DFT results

Formula	Symmetry	Case	Theory	Remark	Anisotropic component (A∥ − A_iso)/2 of the ⁹¹Zr hyperfine tensor [MHz]
HZO	Pc	Ga_Hf-C_O complex, polar orthorhombic phase, Hf and Zr in alternate (001) planes, charge 0, spin 1/2, on the O site with 2 Hf and 1 Zr at a mean 2.11 Å, about C1 symmetry, nucleus: Zr with 7 O at 2.03 to 2.83 Å and 1 C at 2.31 Å, 2.31 Å from the atom with the most spin	DD-PBE0 on HSE06 geometries	this charge is never the stable one; the isotropic part lacks core polarization	-0.62
monoclinic ZrO2	P21/c	Y on Zr's site next to a vacancy of O, charge 0, spin 1/2, on the O site with 3 Zr at a mean 2.09 Å, about C1 symmetry, nucleus: Zr with 7 O at 2.06 to 2.27 Å, 3.4 Å from the atom with the most spin	r²SCAN on HSE06 geometries	hardly checked against measurements for such a metal; the orbital term is left out, and may be large; the isotropic part lacks core polarization; in a test radical the isotropic part was over 25% off the all-electron value	-0.42